Formula; System; Functional; Remark; Result
Ag(111) (clean surface); ordered monolayer of the sulfonic acid C6H6O3S (R-SO3H → RSO3* + ½ H2, R = phenyl), packing density 3.97 molecules/nm², 2 per supercell; rev-vdW-DF2; "this kind of calculation missed its lab check; such tilts were far too large"; mean chain tilt from the substrate normal 2 °
gaseous IrCp(CO)(NCMe); name: (acetonitrile)(carbonyl)(cyclopentadienyl)iridium; G0W0@ωB97X-D3(BJ)//ωB97X-D3(BJ); not checked against measurements; "ionization energy of occupied level 19, counted from the highest, degenerate levels grouped 18.5 eV; ionization energy of occupied level 20, counted from the highest, degenerate levels grouped 18.5 eV; ionization energy of occupied level 21, counted from the highest, degenerate levels grouped 23.1 eV; ionization energy of occupied level 22, counted from the highest, degenerate levels grouped 23.9 eV; ionization energy of occupied level 23, counted from the highest, degenerate levels grouped 27.5 eV; ionization energy of occupied level 24, counted from the highest, degenerate levels grouped 27.8 eV"
reaction Al(C2H5)2(EtCp)* → Al(C2H5)(EtCp)* + C2H5* on Al/Ru-terminated RuAl(110); -; rev-vdW-DF2; "this method missed its lab check; an adsorbate's ring lies on the surface, and has nearly left its metal"; activation barrier relative to the adsorbed reactant 0.10 eV
amorphous gallium-zinc oxide (1:2 Ga:Zn); "O atom (bonded to 1 Ga and 3 Zn; 3.11 Å from the defect) at an O vacancy (charge 0; the missing O was bonded to 4 Zn; nearest metals Zn at 1.5 Å, Zn at 1.6 Å, Zn at 1.9 Å, Zn at 2.2 Å and Zn at 3.1 Å)"; HSE06 on r2SCAN geometries; "such values missed their lab check; a learned potential made the glass"; C_Q (e²qQ/h) of ¹⁷O 1.58 MHz
bare monoclinic WO3(001); etch step HF(g) → F (on 1 W) + H (on 1 O) (HF splitting its H-F bond, starting over W and O), 1.08 nm² cell; transition-state theory on RPBE//r2SCAN+rVV10; not checked against measurements; "log10 of the rate in s⁻¹ at which a free site reacts over the barrier with the gas at 1 Torr, 250 °C 0.9; log10 of the rate in s⁻¹ at which a free site reacts over the barrier with the gas at 1 Torr, 600 °C 1.2"
amorphous indium-zinc oxide (2:1 In:Zn); In atom (bonded to 6 O at 2.15 to 2.22 Å), defect-free quenched configuration #4; HSE06 on r2SCAN geometries; "such values missed their lab check, which had only other elements; a learned potential made the glass"; C_Q(¹¹⁵In) -118 MHz
gaseous IrCp(NH3); name: ammine(cyclopentadienyl)iridium; binary-encounter-Bethe (BEB) theory on Hartree-Fock orbitals with an ωB97M-V threshold; not checked against measurements; "total cross section for ionization by electron impact at 8 eV 0.824 Å²; total cross section for ionization by electron impact at 10 eV 2.19 Å²"
nitrogen substituting for oxygen in amorphous indium gallium zinc oxide (In:Ga:Zn = 3:1:1); parent site O, CN = 3: Zn (1.92 Å), In (2.06 Å), In (2.08 Å); DD-PBE0; "a learned potential made the glass; not checked against measurements, and a related check on crystals missed; a single hole may be bound too weakly; one site in one model; includes a lasting rearrangement of the glass"; "donor ionization energy (+/0) 0.68 eV; (+/0) charge transition level above the VBM 2.26 eV"